Simulation summary

With ωB97M-V//ωB97X-D3(BJ), we obtain for the gas-phase dissociation B(OEt)⁻ (in loosely held pieces) → B⁻ + OEt (remark: not checked against measurements; a structure keeps a stray imaginary mode) a reaction energy for dissociation at 0 K of 6.76 eV.

With PBE0-D3(BJ), we obtain for the gas-phase reaction La(Me-amd)3 + H2O → La(OH)(Me-amd)2 + HMe-amd (Me-amd: N,N'-dimethylacetamidinato) (remark: not checked against measurements) an enthalpy change of the reaction at 298 K of 7.7 kJ mol⁻¹ and an entropy of reaction, ΔS_rxn (T = 298 K, P = 1 bar) of 20 J/(mol K).

With dielectric-dependent range-separated hybrid r2SCAN, we obtain for free-standing monolayer SnO a theoretical forbidden energy gap of 5.62 eV.

With ωB97X-D3(BJ), we obtain for gaseous W(NHSi(NH2)3)F5 a dipole moment of 5.61 D.